Simulation summary

crystal	functional	remark	energy change on exchange with a top-layer atom [eV]
Co monomer on Cu(100) with a quarter of the first-layer atoms replaced by Sn	r2SCAN+rVV10	the adatom is metastable, as it's lower once it enters or rearranges the surface; the added element's arrangement is assumed	-0.231